{"formula": "InGaAl2O6", "sg": "C2/c", "xc": "r²SCAN", "volume [A^3/atom]": 11.6}